According to HSE06, the (100) surface plane of BaO8SrW2 (I-4m2, no. 119) (3.9 Å film) has a γ_surf of 0.31 J m⁻².